At the HSE06 level, the (11-20) surface of TlCrOsO6 (P312) (7.6 Å film) (remark: doubtful: it includes the strain energy of another functional's geometry) shows a surface energy per unit area of -0.23 J m-2.